Calculated properties

| Formula | Symmetry | System | Functional | Result |
|---|---|---|---|---|
| Cd4S3Te | Cm | -1% uniaxial strain along [100] | Stillinger-Weber (force field) | energy relative to the unstrained cell 0.740 meV/atom; uniaxial stress, positive in tension -0.908 GPa |
| Nb4N5 | I4/m | biaxially strained by -0.8% in the (001) plane | PET-MAD-S 1.6 (machine-learned potential) | energy relative to the unstrained cell 2.439 meV/atom; mean in-plane stress, positive in tension -4.527 GPa |
| Na3H2At | I4/mmm | +2% biaxial strain in the (001) plane | PET-MAD-S 1.6+D3(BJ) (machine-learned potential) | energy relative to the unstrained cell 2.391 meV/atom; mean in-plane stress, positive in tension 0.904 GPa |
| MgIn2HfO6 | R3 | -3% strain applied along the [11-20] axis | SevenNet-l3i5 (machine-learned potential) | energy relative to the unstrained cell 6.126 meV/atom; uniaxial stress, positive in tension -5.083 GPa |
| Cd5S3Te2 | I-4m2 | -0.75% uniaxial strain along [001] | GGA-PBEsol | energy relative to the unstrained cell 0.112 meV/atom; uniaxial stress, positive in tension -0.169 GPa |
| SnSi2Ge3 | I-4m2 | uniaxial strain ∥ [001]: +2%, transverse dimensions constant | GGA-PBEsol | energy relative to the unstrained cell 3.341 meV/atom; uniaxial stress, positive in tension 2.280 GPa |
| Ge3Si5 | R3m | -1.6% uniaxial strain along [0001] | GGA-PBEsol | energy relative to the unstrained cell 2.794 meV/atom; uniaxial stress, positive in tension -2.670 GPa |
| TaPt | P4/nmm | biaxially strained by -3% in the (100) plane | PET-OMat-S (machine-learned potential) | energy relative to the unstrained cell 19.15 meV/atom; mean in-plane stress, positive in tension -6.068 GPa |